Computed values

| Crystal | Case | Functional | Remark | Minimum bond length from adsorbed-species hydrogen to surface ruthenium [Å] | Longest Ru-P bond length in the adsorbate [Å] | Longest F-P bond length in the adsorbate [Å] | Longest Ru-H bond length in the adsorbate [Å] |
|---|---|---|---|---|---|---|---|
| RuH2(PF3)4 on Ru(0001) with 1.9 preadsorbed PF3 per nm² | lateral cell area: 1.59 nm² | rev-vdW-DF2 | an adsorbed state may be short-lived; it may split as it lands | 1.94 | 2.29 | 1.58 | 1.77 |